Simulation summary

Calculations on the Zr_Al–Sc_Al pair in aluminum nitride (charge -1, spin 1, about Cs symmetry, nucleus: Al with 4 N at 1.80 to 1.91 Å, 3.2 Å from the atom with the most spin, mean of 2 alike) with r2SCAN on HSE06 geometries (remark: the isotropic part lacks core polarization) yield an isotropic hyperfine parameter a for ²⁷Al of 12.5 MHz and a ²⁷Al dipolar hyperfine coupling b (A_∥ = a_iso + 2b) of 0.76 MHz.